First-principles data

We ran mBEEF on ScPtCuSn (F-43m) and found that its density of states within about 0.4 eV of the Fermi energy is 0.319 states/eV per atom.

When Ag₂SiSTe₂ (Cmc2₁, No. 36) is calculated with MS-B86bl, the formation energy is -0.09 eV per atom.

When Mn₆Al₁₁Tl (P-1, No. 2) (far pair) is calculated with hybrid DFT (HSE06) (remark: not the ground state; doubtful: it includes the strain energy of another functional's geometry), the pair association energy (negative favors association) is -0.114 eV.

When a neutral vacant tellurium site (Va_Te) in InGa₂Te₄ (I-4, No. 82) (35-atom cell) is calculated with DFT-PBEsol, the average nearest-neighbor outward relaxation at the defect site is -0.765 Å and the max. displacement of host atoms is 0.838 Å.